DFT results

Au4In4TeSe7 in No. 6; DFT-PBEsol; volume 28 Å³/atom
PbSnSe3 in No. 5; MACE-MPA-0 (machine-learned potential); volume 32 Å³/atom